Simulation summary

formula; system; theory; remark; result
perovskite SrHfO3 supercell of 8 formula units with 1 O replaced by N and another 1 by F; stress-free P1 cell, most stable ordering found, pseudocubic frame with a ≤ b ≤ c; r2SCAN+rVV10; this method missed its lab check; "soft-mode fraction of the ionic dielectric tensor component ε_ion,aa 0.22; soft-mode dielectric strength normalised to the sum over all polar phonons (E ∥ b) 0.14; c-axis soft-mode contribution normalized to the c-axis ionic dielectric constant 0.10"
perovskite compound BaTiO3; R3m, stress-free, axes apc ≤ bpc ≤ cpc; DFT (PBEsol); "the same calculation in r2SCAN+rVV10 missed its lab check; the cell is polar, so this may be a frozen ferroelectric's response"; "soft-mode fraction of the ionic dielectric tensor component ε_ion,aa 0.25; soft-mode dielectric strength normalised to the sum over all polar phonons (E ∥ b) 0.25"
anatase TiO2 with 2 Lu for Ti and 1 O vacancy in 12 formula units; lowest arrangement found, stress-free, space group P1, the ideal anatase cell's axes a ≤ b; DFT (LDA); the same calculation in r2SCAN+rVV10 missed its lab check; "soft-mode fraction of the ionic dielectric tensor component ε_ion,aa 0.15; c-axis soft-mode contribution normalized to the c-axis ionic dielectric constant 0.19"